DFT-r2SCAN gives Ag$_{13}$In$_{2}$ (P$\bar{1}$) a bulk modulus of 97 GPa.
r2SCAN+U predicts that FeTiTaO$_{6}$ (P4$_{2}$nm) has a bulk modulus of 227 GPa.
DFT-r2SCAN predicts that CaPtAl$_{6}$ (P4/mmm) has a bulk modulus of 85 GPa.
DFT-r2SCAN gives AgGa$_{16}$Sn$_{7}$O$_{32}$ (Cm) a bulk modulus of 57 GPa.